Computed values

LaH3 (Fm-3m), (110) surface, 7.8 Å film / DFT (PBEsol) / ionization energy: 2.76 eV
MoSTe (R3m), two-dimensional crystal, 2-layer stack / PBE+D3(BJ) (remark: doubtful) / ionization energy: 3.35 eV